DFT results

With r²SCAN ΔSCF, we obtain for an In atom (neighbours O at 2.07, 2.10, 2.34 and 2.52 Å; H at 1.80 Å; nearest metal In at 3.25 Å; 1.8 Å from the defect) at an O vacancy holding two H (charge 0; as two H on metals; the missing O was bonded to 2 In and 1 Zn; nearest metals Zn at 2.0 Å, In at 2.2 Å, In at 2.5 Å, Zn at 2.7 Å and In at 3.5 Å) in amorphous In-Zn-O with In:Zn = 5:1 (remark: not checked against measurements; a learned potential made the glass; includes a lasting rearrangement of the glass) a ΔBE(In 3d) relative to the In mean in the defect-free film of 0.12 eV.